{"compound": "TiRu3P2", "space_group": "Pmc2_1", "method": "r²SCAN", "product of resistivity and electron mean free path along the least favourable axis [×10⁻¹⁶ Ω m²]": 65.8}
{"compound": "VNi2Rh", "space_group": "Pmmn", "method": "r²SCAN", "product of resistivity and electron mean free path along the least favourable axis [×10⁻¹⁶ Ω m²]": 25.1}